Calculated properties

When Mn2RhH4Br (space group P-4m2) is calculated with r2SCAN+rVV10, the maximum local moment m_max is 3.84 Bohr magnetons, the net magnetization is 0.00 T and the ferromagnetic stabilization energy relative to the lowest competing magnetic order is -71 meV per magnetic atom. When orthorhombic Bi2Ge2S5 (space group Pnma, No. 62) is calculated with r2SCAN+rVV10, the formation enthalpy is -0.33 eV atom⁻¹. When Al2SiO5 (space group C2/m) is calculated with DFT (r2SCAN), the K_0 is 178 GPa. Experimentally, Al2SiO5 (sillimanite, Pnma) has a bulk modulus of 164 GPa (with K' = 5.0). When orthorhombic Ga2Mg3O6 (space group Pmma, No. 51) (spin polarisation off) is calculated with DFT (r2SCAN), the formation enthalpy is -2.56 eV atom⁻¹. When NaMo2O4 (space group C2/c) is calculated with r2SCAN+U, the E(lowest non-altermagnetic order) − E(lowest altermagnetic order) is 0.0 meV per magnetic atom. We ran r2SCAN+rVV10 on tetragonal Rh5As2 (space group P4/mmm, No. 123) and found that its ρ_calc is 10.86 g/cm³, its decomposition energy (negative if stable) is 235 meV atom⁻¹, its energy of cohesion is 5.24 eV atom⁻¹ and its D(E_F) is 0.89 per eV per atom. We ran r2SCAN+U+rVV10 on triclinic CaInO5As (space group P-1, No. 2) and found that its atomic volume is 13.5 Å³ per atom. We ran DFT (r2SCAN) on tetragonal Cr9Cd3S16 (space group P-4m2, No. 115) and found that its atomic volume is 19.1 Å³ per atom. When the (114) face of tetragonal Pd4Ni3Mg (space group P4/mmm, No. 123) is calculated with DFT (r2SCAN), the electron work function is 4.64 eV. We ran DFT (r2SCAN) on the (10-11) face of gurimite (barium orthovanadate) and found that its specific surface energy is 0.66 J m⁻². We ran spin-polarised G0W0 from HSE06 on orthorhombic VTi3O8 (space group C222, No. 21) and found that its energy of the lowest unoccupied d state relative to the CBM (G0W0 on HSE06) is 0.00 eV. When the (01-12) surface of HfTi4Mn2 (space group R-3m) is calculated with DFT (r2SCAN), the specific surface energy is 1.93 J m⁻². When orthorhombic AlFeSi (space group Cmce, No. 64) is calculated with DFT (r2SCAN), the maximum local moment m_max is 1.56 Bohr magnetons, the net magnetization is 0.00 T, the abs((N_↑ − N_↓)/(N_↑ + N_↓)) at E_F is 0.00 % and the ferromagnetic stabilization energy relative to the lowest competing magnetic order is -37 meV per magnetic atom. We ran r2SCAN+rVV10 on triclinic Mg2S2O4 (space group P-1, No. 2) and found that its theoretical electronic band gap is 3.57 eV. When Cs4Ag2VPS8 (space group P1) is calculated with hybrid DFT (HSE06), the decomposition energy (negative if stable) is 5 meV atom⁻¹. When grattarolaite (Fe3O7P) (space group R3m, No. 160) is calculated with r2SCAN+U, the stabilisation energy of the lowest-energy order found (collinear or non-collinear) with respect to the candidate's own magnetic order is 0.0 meV per magnetic atom, the energy gain of noncollinear order at fixed geometry is 0.0 meV per magnetic atom, the energy gain of noncollinear order over the lowest collinear state is 0.0 meV per magnetic atom, the stabilisation energy of non-coplanar magnetic order with respect to the lowest-energy planar or collinear order is 0.0 meV per magnetic atom, the stabilisation of the most favourable collinear or non-collinear magnetic structure with respect to FM is 171 meV per magnetic atom and the net magnetization μ₀M with unconstrained spin directions is 0.00 T.